compound; space group; case; functional; remark; computed energy band gap [eV]; measured
MgSiN2; R3m; -; HSEsol; -; 2.81; MgSiN2 (Pna21): band gap = 5.6 eV (X-ray emission and absorption)
Cr₃C₂N; P6̄2m; (0001)-plane biaxial strain: -1.6%; AM05; doubtful; 0.00; -
MgHgO2; P3m1; -; PW91; -; 0.00; -
zinc-blende GaSb; F-43m; on the lattice of AlSb; DFT-LDA; -; 0.00; unstrained GaSb (F-43m): band gap = 0.68 eV (300 K)